Simulation summary

- rhombohedral CdSn3Se4 (No. 166), (10-10) surface plane, 3.6 Å thick layer: HISS ionisation energy 5.2 eV
- ZrVS2Se2 (P2/m), sheet, 1 layer: r2SCAN+D3(BJ) total magnetic moment per atom 0.2 μB per atom
- trigonal Pb2SnSSe2 (No. 164), (11-20) surface plane, 4.2 Å thick layer: LDA ionisation energy 4.8 eV
- monoclinic Ta12MoW5 (No. 8), intermediate pair: HSE06 (remark: doubtful: it includes the strain energy of another functional's geometry) defect–defect interaction energy (negative if attractive) -0.007 eV
- orthorhombic Hg3Zn2Te5 (No. 44), (100) surface plane, 8.9 Å thick layer: HSE06 calculated band gap 1.7 eV
- hexagonal cobalt monosulfide, (10-10) surface plane, 5.7 Å thick layer: MS-PBEl workfunction 5.2 eV [experiment: CoS (P63/mmc): work function = 4.21 eV (powder, UPS)]
- MgNi2Al (Fm-3m), (110) surface, 10.3 Å film: mBEEF (remark: doubtful: it includes the strain energy of another functional's geometry) specific surface energy 1.5 J m-2
- rhombohedral CoPdPt2Se6 (No. 148): rVV10 (remark: doubtful: it includes the strain energy of another functional's geometry) formation energy referenced to the R-3 phases of CoPd3Se6 and CoPt3Se6 -42.90 meV atom⁻¹
- tetragonal Cu2STe (No. 99), two-dimensional crystal, N = 3 layers: rev-vdW-DF2 calculated band gap 0.0 eV
- orthorhombic cesium bromodiiodide (No. 62), neutral bromine self-interstitial, 32-site supercell, all Δμ = 0 relative to the elemental phases: SevenNet-l3i5 (machine-learned potential) (remark: doubtful: the cell, or its vacuum, may be too small for this result) energy of formation 0.2 eV
- WMoSeTe3, two-dimensional crystal: HISS+SOC calculated largest gap near E_F 1.282 eV, calculated gap between the highest occupied and lowest unoccupied levels 1.282 eV
- tetragonal Sr2PtZn3Ga4 (No. 115), neutral zinc vacancy (4-fold site), 30-site supercell: r2SCAN+SOC electronic density of states near the Fermi level (within about 0.4 eV) 0.422 states/eV per atom
- orthorhombic Ag2Cu3Al8 (No. 65): HSE06 electronic density of states near the Fermi level (within about 0.4 eV) 0.219 states/eV per atom
- tetragonal LaYAl2 (No. 123): PET-MAD-S 1.6 (machine-learned potential) bulk modulus B_0 52 GPa
- Ca2LaZn3 (P4/mmm), (101) surface, 10.3 Å film: BEEF-vdW (remark: doubtful: it includes the strain energy of another functional's geometry) specific surface energy 0.9 J m-2
- monoclinic La3NiCu3 (No. 12), (001) surface plane, 14.5 Å thick layer: r2SCAN electronic density of states near the Fermi level (within about 0.2 eV) 0.760 states/eV per atom